Simulation summary

Crystal, System, Theory, Remark, Infrared intensity per cell for polarization perpendicular to the surface [km/mol]
α-cristobalite SiO2(101) with 4.9 single silanols per nm², "band of the bend of OH bonded to Hf and Si (the higher in wavenumber of 2 such; one mode per cell) at the reacting site before the step Hf-O-H* + SiMe3(NMe2) → Hf-O-SiMe3* + HNMe2 (earlier: HfCl4 binds at O-H and loses Cl as HCl, then H2O replaces the grafted group's Cl with OH, releasing HCl (three times)), 1.6 nm² cell", r2SCAN+rVV10, not checked against measurements, 6.9